At the r2SCAN on HSE06 geometries level, a substitutional boron impurity at the silicon site in 4H-CSi (4H polytype, charge 0, spin 1/2, on the hexagonal site of Si, about Cs symmetry, nucleus: C with 3 Si at 1.86 Å, with the most spin) (remark: in a test radical the isotropic part was over 25% off the all-electron value) shows an isotropic HFCC for ¹³C of 120 MHz and a b(¹³C) (where A∥ = a + 2b) of 51.6 MHz.